Computed values

r2SCAN+rVV10 run on tetragonal Hg2GeSe4(001)/cubic SiGe(110) finished: work of separation = 1.12 J/m², shortest distance across = 2.24 Å, interface dipole = -0.535 eV
r2SCAN+rVV10 run on hexagonal BaTiSi3O9(0001)/trigonal BaMg2Sb2(0001) finished: work of separation = 0.969 J/m², shortest distance across = 1.92 Å, interface dipole = -0.497 eV